The reaction N-[C6H12BO2]* + HfCl4 → N-HfCl3* + [C6H12BO2]Cl at a full inhibitor layer of pinacolborane (bound by HBpin + H* → BC6H12O2* + H2; 1.7 per nm²) on a-Si<sub>3</sub>N<sub>4</sub> surface bearing 4.3 NH<sub>2</sub> groups and 4.3 NH groups per nm² (simulation cell cross-section 1.16 nm²) was studied in r²SCAN+rVV10 (remark: an unconfirmed saddle; one patch of a glass that a learned potential made; the slab has a lower form), where its q<sub>B</sub>(reacting N, TS) from Bader charge analysis equals -1.76 e, its q<sub>B</sub>(reacting B, TS) from Bader charge analysis equals 2.27 e, its q<sub>B</sub>(reacting Hf, TS) from Bader charge analysis equals 2.53 e and its q<sub>B</sub>(reacting Cl, TS) from Bader charge analysis equals -0.74 e.